Computed values

amorphous InGaZnO<sub>4</sub> with a low mass density of 5.24 g cm⁻³, Zn atom (neighbours O at 1.97, 1.99, 2.02 and 2.09 Å; nearest metal Ga at 2.92 Å; 3.9 Å from the defect) at an O vacancy (charge +1; the missing O was bonded to 1 In, 1 Ga and 1 Zn; nearest metals Ga at 1.6 Å, Zn at 2.4 Å, In at 3.3 Å, Zn at 3.3 Å and Zn at 3.4 Å) by LAK on r2SCAN geometries (remark: not checked against measurements; a learned potential made the glass; the isotropic part lacks core polarization; this form is never the stable one in HSE06) -> isotropic ⁶⁷Zn hyperfine coupling constant 13.3 MHz, ⁶⁷Zn hyperfine principal value (smallest in magnitude) 12.6 MHz, principal ⁶⁷Zn HFCC (middle in magnitude) 13.3 MHz, ⁶⁷Zn hyperfine principal value (largest in magnitude) 13.8 MHz
the reaction BH2OCH(CH2N(CH3)2)(CH3)* → BHOCH(CH2N(CH3)2)(CH3)* + H* on Ni(111) by harmonic transition-state theory on r2SCAN+rVV10//rev-vdW-DF2 (remark: the same calculation in rev-vdW-DF2 missed its lab check on barriers) -> log10(k<sub>1</sub>/s⁻¹), forward step, T = 200 °C 13.0, log10(k<sub>1</sub>/s⁻¹), forward step, T = 300 °C 13.1, log10(k<sub>1</sub>/s⁻¹), forward step, T = 400 °C 13.1, log10(k<sub>rev</sub>/s⁻¹) at 300 °C, per site at unit coverages 10.1, log10 γ at 300 °C, γ = reaction probability per gas-surface collision 0.0
clean TiN (100) facet, reaction [C6H6N]* + RuCp2 → C5H5* + [C6H6N]Ru(C5H5) (RuCp2 = bis(cyclopentadienyl)ruthenium) at a full inhibitor layer of aniline (bound by aniline → C6H6N* + ½ H2; 4.5 per nm²), less one molecule per cell,, 1.78 nm² cell by rev-vdW-DF2//r2SCAN+rVV10 (remark: not checked against measurements; from a constrained structure, not a true saddle) -> transition-state energy relative to the separated reactants 3.90 eV, activation barrier relative to the adsorbed state 5.04 eV
amorphous GaZnO_x (Ga/Zn = 1/1), Ga atom (with a share of the trapped electrons; neighbours O at 1.88, 1.90 and 1.98 Å; nearest metal Zn at 2.33 Å; 4.4 Å from the defect) at interstitial H (charge -1; as a hydroxyl; nearest metals Zn at 2.3 Å, Ga at 2.3 Å, Ga at 2.5 Å, Ga at 3.2 Å and Zn at 3.3 Å) by LAK ΔSCF on r2SCAN geometries (remark: not checked against measurements; a learned potential made the glass; it may ionize in a larger cell; metals trap two of the electrons, and in HSE06 such forms are almost never as stable as charge +1; includes a lasting rearrangement of the glass; without the cell's charged background, about 0.2 eV higher per unit of positive charge) -> ΔE<sub>B</sub>(Ga 2p) with respect to the pristine-film Ga average -0.96 eV
layered hexagonal (held flat) Al0.83Sc0.17N with Gd on 8.33% of the cation sites, stress-free, one quasi-random Al36Sc8Gd4N48 cell by DFT (LDA) (remark: not checked against measurements) -> energy relative to the wurtzite phase 124.5 meV per formula unit
self-trapped-hole peroxide center with net charge +2 in amorphous In-Ga mixed oxide ([In]:[Ga] = 3:1), charge +2, as a peroxide ion, with O bonded to In at 2.18 Å, In at 2.23 Å, and O bonded to In at 2.18 Å, In at 2.19 Å by DFT-r2SCAN (remark: a learned potential made the glass) -> O–O bond length 1.490 Å, highest harmonic vibrational frequency of the defect atoms (host fixed) 850 cm^-1, average Bader charge of those O atoms -0.70 e
oxygen vacancy near the a-Al<sub>2</sub>O<sub>3</sub>/a-SiO<sub>2</sub> interface, 4.5 Å into the amorphous SiO2 from interface 2, at a site bonded to 2 Si by TASK (remark: one site in one model; not converged with the cell's size; the same calculation in HSE06 missed its lab check) -> +2/0 trap level above the valence band edge of amorphous Al<sub>2</sub>O<sub>3</sub> 2.34 eV
gas-phase reaction cyclo[C(CH2CH3)(SiI3)CHCHCHCH] → cyclo[C(CHCH3)CHCHCHCH] + SiHI3 by RPBE//PBE0-D3(BJ) (remark: the same calculation in ωB97M-V missed its lab check on main-group barriers) -> enthalpy barrier at 298 K for one step 253.3 kJ/mol
amorphous TiO<sub>2</sub> surface bearing 4.1 OH groups per nm², reaction O-[C3H9Si]* + MoCl5 → O-MoCl4* + [C3H9Si]Cl at a full inhibitor layer of (dimethylamino)trimethylsilane (bound by SiMe3(NMe2) + H* → SiC3H9* + C2H7N; 3.4 per nm²), 1.46 nm² cell by r2SCAN+rVV10 (remark: a surface atom is drawn up, over an unknown barrier; an unconfirmed saddle; one patch of a glass that a learned potential made; other bonds change too) -> partial charge of the reacting O atom at the transition state from Bader analysis -1.03 e, partial charge of the reacting Si atom at the transition state from Bader analysis 2.93 e, partial charge of the reacting Mo atom at the transition state from Bader analysis 2.21 e, partial charge of the reacting Cl atom at the transition state from Bader analysis -0.63 e
dissociative attachment process e + CF<sub>2</sub>ClCF<sub>2</sub>Cl → F⁻ + CF<sub>2</sub>ClCFCl in the gas phase, parent molecule: 1,2-dichlorotetrafluoroethane by PBE0-D3(BJ)//ωB97X-D3(BJ) (remark: not checked against measurements) -> thermochemical threshold at 0 K 1.52 eV
gas-phase reaction Ti(OMe)3(OEt) → Ti(OMe)3 + OEt by ωB97M-V//PBE0-D3(BJ) (remark: not checked against measurements; unsure, as CCSD(T) disagrees) -> reaction enthalpy for bond cleavage at 298 K 372.3 kJ/mol, ΔG (298 K, 1 bar) 308 kJ/mol, ΔG (500 K, 1 bar) 261 kJ/mol, ΔG (700 K, 1 bar) 214 kJ/mol
Ta((CH3)3CN)(N(CH3)2)(NH2) adsorbed on N-terminated ε-TaN(10-11) by rev-vdW-DF2 -> net Bader charge of the adsorbate -0.27 e, work-function difference between the surface with and without the adsorbate, one adsorbate per 1.96 nm² -0.70 eV, highest harmonic wavenumber of the adsorbate 3458 cm^-1